- L10 iron platinum (P4/mmm), Sn substituting for Fe, site fraction 1/16: TM density of electronic states g(E) within roughly 0.4 eV on either side of the Fermi level 0.666 states/eV per atom, spin polarisation near the Fermi level -46.69 %, M$_{tot}$ per cell 50.51 μB, largest on-site spin moment 3.052 μB
- trigonal Nb$_{4}$W$_{2}$Mo$_{3}$ (P-3m1): DFT-r2SCAN formation energy -0.1 eV per atom
- tetragonal Co$_{2}$PdSi$_{2}$ (P4/mbm): DFT-r2SCAN density of electronic states g(E) within roughly 0.4 eV on either side of the Fermi level 0.512 states/eV per atom
- trigonal PtCu$_{2}$Al$_{2}$ (P3m1): MACE-MPA-0 (machine-learned potential) Hill shear modulus 53.01 GPa, Young's modulus (Voigt–Reuss–Hill average) 139.2 GPa, elastic stiffness coefficient c$_{11}$ 192.1 GPa, elastic stiffness coefficient c$_{12}$ 91.76 GPa, elastic stiffness coefficient c$_{13}$ 71.27 GPa, elastic stiffness coefficient c$_{33}$ 266.0 GPa
- tetragonal YZnNiGe$_{2}$ (I-4m2): r2SCAN+rVV10 density of electronic states g(E) within roughly 0.2 eV on either side of the Fermi level 0.218 states/eV per atom
- fluorite calcium fluoride: HISS theoretical bandgap energy 10.5 eV [measured: band gap = 12.0 eV (approximate value)]
- tetragonal ScTi$_{3}$As$_{2}$ (I4mm): AM05 density of electronic states g(E) within roughly 0.4 eV on either side of the Fermi level 0.830 states/eV per atom
- monoclinic MgSc$_{5}$Cu$_{4}$Ni$_{2}$ (Cm): DFT-PBEsol density of electronic states g(E) within roughly 0.4 eV on either side of the Fermi level 0.675 states/eV per atom, energy of mixing ΔE$_{mix}$ (reference states: MgSc$_{5}$Cu$_{6}$ and MgSc$_{5}$Ni$_{6}$, both in space group Immm) 0.543 meV/atom
- hexagonal ZrMn$_{6}$AlIn$_{3}$Sn$_{2}$ (P-6m2): BEEF-vdW theoretical bandgap energy 0.0 eV
- orthorhombic Ba$_{2}$IrPdIn$_{4}$ (Amm2): PET-MAD-S 1.6 (machine-learned potential) formation energy -0.6 eV per atom
- orthorhombic TlCdZrF$_{7}$ (Cmcm), neutral F vacancy (site 4 of 4), periodic cell with 40 atoms: DD-RSH-CAM (remark: doubtful: a label or description may not fit the structure that was computed) theoretical width of the largest electronic gap close to E$_{F}$ 3.859 eV, theoretical occupied-unoccupied gap 3.340 eV, largest on-site spin moment 0.142 μB
- LiCl (P63/mmc), (11-20) surface, 10.6 Å film: DFT-HSE06 IP 8.8 eV